Calculated properties

Compound; Space group; Case; Method; Remark; Total spin moment ms of the cell [μ_B]; Largest single-site spin moment (m_max) [μ_B]
RaB2PbO6; R-3; neutral O interstitial, 40-atom cell; r2SCAN+rVV10; -; 2; 0.794
Ca3SnF2; Cmcm; neutral Sn vacancy, 24-atom cell; mTASK; -; 2; 0.064
ZnRa2TeO6; Fm-3m; Ga-on-Zn substitution, 1 of 4 replaced; HSE06; doubtful; 0.000; 0.000
CaWO4; I41/a; Hf substituting for Ca, 10% Hf; WC; -; 2; 0.268